Calculated properties

With DFT-r2SCAN, we obtain for Nb4Mn5Al (P4/mmm) an elastic constant (C11) of 311 GPa, an elastic constant (C12) of 110 GPa, an elastic constant (C13) of 118 GPa, an elastic constant (C33) of 241 GPa, an elastic constant (C44) of 84.6 GPa and an elastic constant (C66) of 79.4 GPa.